DFT results

Within r2SCAN, Ti₂NiIr₉ [P4/mmm] is found to have a Ti 3d orbital occupancy per atom of 2.8, a mean energy of the filled titanium 3d states measured from the Fermi level of -2.74 eV, a Ni 3d orbital occupancy per atom of 8.8, a mean energy of the filled nickel 3d states measured from the Fermi level of -1.97 eV, an Ir 5d orbital occupancy per atom of 7.9 and a mean energy of the filled iridium 5d states measured from the Fermi level of -3.47 eV.

Sc2Mn3Co [Cmcm] was studied in r2SCAN, where its local magnetic moment on Sc equals -0.33 μB and its local magnetic moment on Co equals 0.85 μB.

LiTlCl4 [C2/m] was studied in r²SCAN+rVV10, where its bulk/shear modulus ratio equals 1.89, its longitudinal speed of sound equals 2.80 km s⁻¹, its transverse wave speed c_T equals 1.56 km s⁻¹, its Debye velocity equals 1.73 km s⁻¹, its T_D equals 180 K and its κ_L,min equals 0.40 W/(m K).

Within r2SCAN, HfCuGa₂ [P4/mmm] is found to have an atomic volume of 15.6 Å³ per atom.

LaRuO₄F [C2/m] was studied in r2SCAN, where its largest sphere-integrated spin magnetic moment equals 0.76 μB.

Within r2SCAN, YAgSi₂ [Cmcm] is found to have an average net Bader charge per Y atom of 1.66 e, an average net Bader charge per Ag atom of -0.33 e and an average net Bader charge per Si atom of -0.66 e.

NiPdPt₂ [R3m] was studied in r2SCAN, where its size of the spin moment per nickel atom with spin-orbit interaction included equals 1.12 μB, its size of the spin moment per palladium atom with spin-orbit interaction included equals 0.29 μB, its size of the spin moment per platinum atom with spin-orbit interaction included equals 0.27 μB and its total m_s (with SOC) equals 1.86 μB per formula unit.

Within r2SCAN, Ti₄Nb₂C₃Sb₃ [C2/c] is found to have a shortest Ti–C bond length of 2.15 Å, a shortest Nb–C bond length of 2.19 Å and a shortest Ti–Sb bond length of 2.86 Å.

Rb₃Ca₂Br₆F [I4/mmm] was studied in r²SCAN+rVV10, where its density-of-states mass of conduction electrons equals 0.40 m0, its effective density of states at the conduction band edge at room temperature equals 6.3e+18 per cm³, its CB1–CB2 separation equals 0.28 eV, its effective mass of a hole (m*_h) equals 5.4 m0, its density of states effective mass of holes equals 8.7 m0 and its effective density of states in the valence band at room temperature equals 6.5e+20 per cm³.

Within r2SCAN, Sc₅Te₃ [P6₃/mcm] is found to have an electronic density of states N(E_F) with SO coupling of 0.56 per eV per atom.

Co₂Fe₃Sb(PO₄)₆ [P1] was studied in r²SCAN+U, where its elastic stiffness constant C44 equals 61.3 GPa, its elastic stiffness constant C55 equals 58.3 GPa, its elastic stiffness constant C66 equals 60.8 GPa, its elastic stiffness constant C14 equals 2.2 GPa, its elastic stiffness constant C15 equals -3.8 GPa and its elastic stiffness constant C16 equals -2.6 GPa.

Within r2SCAN, Ca₂FeIr₄Ge₃ [P4̄m2] is found to have a bulk modulus K of 150 GPa.

Li2PbOsCl8 [P-1] was studied in r²SCAN+rVV10 shifted to the HSE06 gap, where its long-wavelength refractive index equals 2.08, its high-frequency dielectric constant equals 4.34, its refractive index at 589 nm equals 1.98, its long-wavelength Δn equals 0.220, its birefringence at 589 nm equals 0.427 and its direct-transition absorption onset at α = 1 × 10⁴ cm⁻¹ equals 1.47 eV.

Within r2SCAN, Sr₂Pt₂Zn₃ [C2/m] is found to have a Pt 5d orbital occupancy per atom of 9.5, a mean energy of the filled platinum 5d states measured from the Fermi level of -3.17 eV, a Zn 3d orbital occupancy per atom of 10 and a mean energy of the filled zinc 3d states measured from the Fermi level of -7.30 eV.

ordered Ba₀.₅Sr₀.₅Mg [P4/mmm] was studied in r2SCAN, where its average Bader volume of Ba equals 35.8 Å^3, its average Bader volume of Sr equals 26.7 Å^3 and its average Bader volume of Mg equals 47.5 Å^3.

C₆H₆S₆ [P2₁/c] was studied in r²SCAN+rVV10, where its elastic stiffness constant C11 equals 29.5 GPa, its elastic stiffness constant C12 equals 7.1 GPa, its elastic stiffness constant C13 equals 6.8 GPa, its elastic stiffness constant C22 equals 24.3 GPa, its elastic stiffness constant C23 equals 11.1 GPa and its elastic stiffness constant C33 equals 22.8 GPa.